Ti₆HfSiC₄ (P6̄m2, #187)
functional: PET-MAD-S 1.6 (machine-learned potential)
softest optical mode frequency at q = 0 (negative if unstable): 54.35 cm-1

Ti₂IrB₂ (P4/mbm, #127)
functional: SevenNet-0 (machine-learned potential)
remark: doubtful: it relaxed to a cell whose proportions differ from the given one's by over 8%
formation energy per atom: -0.90 eV per atom

Ag₅Y (P4/mmm, #123)
functional: r2SCAN+SOC
average volume per atom: 19.4 Å³/atom

Sn2PbSi (P3m1), at 4.5 GPa
functional: BEEF-vdW
average volume per atom: 31.3 Å³/atom

ordered Sn₀.₅Si₀.₅O₂ (Cmmm, #65), ε_biax = +1% in the (010) plane
functional: GLLB-SC
calculated minimum direct band gap: 4.300 eV

Zr₂N₂O (I4/mmm, #139)
functional: TASK
remark: doubtful
hole conductivity effective mass (directional harmonic mean): 0.743 m_0

tetragonal BaO₂, uniaxial strain ∥ [001]: +1.5%
functional: DFT (r2SCAN)
softest optical mode frequency at q = 0 (negative if unstable): 157.3 cm-1
direction-averaged optical dielectric constant: 3.330
n_avg (long-wavelength limit, mean over directions): 1.825
signed birefringence (nε − nω): 0.046
experiment: unstrained BaO2 (I4/mmm): refractive index 1.775 (at 589 nm, middle principal value)

ScIrGa₂ (Cmcm, #63), at a pressure of 1.5 GPa
functional: HISS
calculated bandgap: 0.00 eV

CsKPdH₂ (I4mm, #107)
functional: MS2
calculated minimum direct band gap: 1.337 eV

Ca₂LaBiO₆ (C2/m, #12), at the lattice parameters of Ca₂LaNbO₆
functional: hybrid DFT (HSE06)
calculated minimum direct band gap: 3.682 eV

Cs₂TeO₄ (I4̄2m, #121), at the lattice parameters of Rb₂TeO₄
functional: DFT (r2SCAN)
average nearest-neighbour interatomic distance: 2.106 Å
average Cs-site bond length (4 nearest neighbors): 2.836 Å

ordered In₀.₈Ga₀.₂P (I4̄, #82)
functional: PBEsol0+SOC
average volume per atom: 23.8 Å³/atom

Cs₂NaLiSe₂ (P4̄m2, #115)
functional: DFT (r2SCAN)
hole conductivity effective mass (directional harmonic mean): 1.101 m_0

Cu₄Fe₂SiGeS₈ (Pm, #6)
functional: DFT (PBEsol)
total magnetic moment per atom: 0.50 μ_B/atom

MgCdZn₂O₄ (Amm2, #38)
functional: SCAN+rVV10
remark: doubtful: it includes the strain energy of another functional's geometry
formation energy per atom: -1.82 eV per atom

Ca3AuN (Pm-3m)
functional: hybrid DFT (HSE06)
remark: without LO-TO splitting
top zone-centre optical mode: 321 cm-1

SnCd2SSe2 (P3m1)
functional: LAK
remark: doubtful: it includes the strain energy of another functional's geometry
formation energy per atom: -0.55 eV per atom

Sr₂PtPd₃ (R3̄m, #166), ε_biax = +0.8% in the (101̄0) plane
functional: DFT (r2SCAN)
c: 13.66 Å
volumetric mass density: 9.411 g/cc
average nearest-neighbour interatomic distance: 2.922 Å
minimum distance from Sr to its nearest neighbors: 3.225 Å
first-shell Sr bond distance (max.): 3.432 Å
strain along the (101̄0) plane normal: -0.743 %

WAl (P4/mmm, #123)
functional: EAM (force field)
remark: doubtful: it relaxed to a cell whose proportions differ from the given one's by over 8%
average volume per atom: 17.4 Å³/atom

SrMg2InZn (I4mm), on the lattice of SrMg2InSn
functional: SCAN
calculated bandgap: 0.00 eV

half-Heusler TaIrGe, ε_biax = +2% in the (110) plane
functional: DFT (r2SCAN)
ε(0): 24.9

Si₃C (P3̄m1, #164), uniaxial strain ∥ [112̄0]: +1%
functional: DFT (PBEsol)
softest optical mode frequency at q = 0 (negative if unstable): 90.95 cm-1

HfZr₂SiC₄ (P3m1, #156)
functional: DFT (r2SCAN)
calculated minimum direct band gap: 1.181 eV

LaLuScAu₃ (I4/mmm, #139)
functional: DFT (r2SCAN)
formation energy per atom: -0.87 eV per atom